First-principles data

| compound | system | theory | d(Ca–As) for the 4 closest As atoms [Å] |
|---|---|---|---|
| zinc-blende InAs | Ca substitutional on In (CaIn), net charge -1 e | PBEsol | 2.77 |